Computed values

DFT-HSE06 predicts that the (112̄0) facet of Al₂In₃P₄Sb (space group R3m, #160) (6.2 Å thick film) has a calculated VBM–CBM gap of 0.96 eV.

DFT-PBEsol gives a neutral Ba vacancy (12-fold site) in Ba2SrMg (space group P4mm) (32-atom cell) an electronic DOS in a window of about ±0.4 eV centered on the Fermi energy of 1.350 states/eV per atom.

DFT (LDA) predicts that AlCuAgMn (space group F4̄3m, #216) (remark: doubtful) has an electronic DOS in a window of about ±0.4 eV centered on the Fermi energy of 0.378 states/eV per atom and a spin polarization around the Fermi energy of -21.74 %.

HSE03 predicts that Ni2CuAl5 (space group R3m) has an electronic DOS in a window of about ±0.2 eV centered on the Fermi energy of 0.295 states/eV per atom.

N12 predicts that the (101̄0) facet of Al₃IrHf₂ (space group P6₃/mmc, #194) (9.0 Å thick film) has a work function Φ of 3.59 eV.

DFT (LDA) gives the neutral H vacancy (6-fold site) in CdCs₃H₅ (space group I4/mcm, #140) (36 atoms per supercell) a total spin moment per cell of 1 μ_B and a largest single-site spin moment (m_max) of 0.193 μ_B.

r²SCAN+rVV10 gives Hg substituting for Al (next to 6 Al and 6 Co) in Co2Al5 (space group P63/mmc) (1 in 20) an electronic DOS in a window of about ±0.4 eV centered on the Fermi energy of 0.330 states/eV per atom.

DFT-r2SCAN gives C15 Ir₂Pu an electronic DOS in a window of about ±0.4 eV centered on the Fermi energy of 1.555 states/eV per atom, a spin polarization around the Fermi energy of 68.76 % and a largest single-site spin moment (m_max) of 5.027 μ_B.

As measured, Li3Sb (P63/mmc) has a = 4.71, c = 8.326 Å (α). DFT-r2SCAN gives hexagonal trilithium antimonide (space group P6₃/mmc, #194) a unit-cell edge length a of 4.677 Å and a c of 8.324 Å.

rev-vdW-DF2 gives the neutral Zn vacancy (site 1 of 8) in Zn₄S₂SeTe (space group P3m1, #156) (48 atoms per supercell, pure elements as reference) (remark: doubtful: it includes the strain energy of another functional's geometry) a ΔEf of 1.71 eV.

DFT (LDA) gives the (110) surface of NiZnAl4 (space group I41/amd) (10.2 Å film) a work function Φ of 4.54 eV.

rVV10 predicts that a neutral Cu interstitial in NbMo3SSe7 (space group P3m1) (36-atom cell) has an electronic DOS in a window of about ±0.4 eV centered on the Fermi energy of 0.317 states/eV per atom.